4H-SiC (space group P6₃mc) in which Sn replaces 2.78% of the C atoms (1.3×10²¹ cm⁻³), periodic array of neutral dopants, site beside 4 Si (hexagonal), at the undoped r2SCAN lattice, site symmetry 3m, no spin-orbit coupling; HSE06 on r²SCAN geometries (remark: not checked against measurements; another form is close in energy, and other methods may prefer it; the valence band edge is ill-defined); computed mean energy of the second-lowest impurity band in the gap (above the valence band edge) 0.76 eV; computed bottom of the second-lowest impurity band in the gap (above the valence band edge) 0.54 eV; computed top of the second-lowest impurity band in the gap (above the valence band edge) 1.41 eV; filling of the second-lowest impurity band in the gap 100 %; share on Sn of the second-lowest impurity band in the gap 33 %; share on Sn's neighbors of the second-lowest impurity band in the gap 20 %
3C-SiC (space group F-43m) with 1.56% of the C atoms replaced by Sn (7.6×10²⁰ cm⁻³), periodic array of neutral dopants, at the undoped r2SCAN lattice, no spin-orbit coupling; TASK on r²SCAN geometries (remark: not checked against measurements); computed mean energy of the second-lowest impurity band in the gap (above the valence band edge) 1.07 eV; computed bottom of the second-lowest impurity band in the gap (above the valence band edge) 0.90 eV; computed top of the second-lowest impurity band in the gap (above the valence band edge) 1.25 eV; filling of the second-lowest impurity band in the gap 100 %; share on Sn of the second-lowest impurity band in the gap 32 %; share on Sn's neighbors of the second-lowest impurity band in the gap 19 %
3C-SiC (F-43m) with Ge on 1.56% of the C sites (7.6×10²⁰ cm⁻³), periodic array of neutral dopants, at the undoped r2SCAN lattice, no spin-orbit coupling; LAK on r²SCAN geometries (remark: not checked against measurements; the valence band edge is ill-defined); computed mean energy of the second-lowest impurity band in the gap (above the valence band edge) 0.38 eV; computed bottom of the second-lowest impurity band in the gap (above the valence band edge) 0.21 eV; computed top of the second-lowest impurity band in the gap (above the valence band edge) 0.51 eV; filling of the second-lowest impurity band in the gap 100 %; share on Ge of the second-lowest impurity band in the gap 24 %; share on Ge's neighbors of the second-lowest impurity band in the gap 17 %
monoclinic β-Ga2O3 (C2/m) with 2.78% of the O atoms replaced by S (1.6×10²¹ cm⁻³), periodic array of neutral dopants, site beside 3 Ga (1 of them tetrahedral), at the undoped r2SCAN lattice, no spin-orbit coupling; HSE06 on r²SCAN geometries (remark: not checked against measurements; the valence band edge is ill-defined); computed mean energy of the second-lowest impurity band in the gap (above the valence band edge) 0.54 eV; computed bottom of the second-lowest impurity band in the gap (above the valence band edge) 0.33 eV; computed top of the second-lowest impurity band in the gap (above the valence band edge) 0.69 eV; filling of the second-lowest impurity band in the gap 100 %; share on S of the second-lowest impurity band in the gap 36 %; share on S's neighbors of the second-lowest impurity band in the gap 8 %
β-Ga2O3 (C2/m) with I on 2.78% of the O sites (1.6×10²¹ cm⁻³), periodic array of neutral dopants, site beside 3 Ga (1 of them tetrahedral), at the undoped r2SCAN lattice, no spin-orbit coupling; TASK on r²SCAN geometries (remark: not checked against measurements; forms that distort the whole host were lower; the valence band edge is ill-defined); computed mean energy of the second-lowest impurity band in the gap (above the valence band edge) 0.81 eV; computed bottom of the second-lowest impurity band in the gap (above the valence band edge) 0.70 eV; computed top of the second-lowest impurity band in the gap (above the valence band edge) 0.92 eV; filling of the second-lowest impurity band in the gap 100 %; share on I of the second-lowest impurity band in the gap 42 %; share on I's neighbors of the second-lowest impurity band in the gap 1 %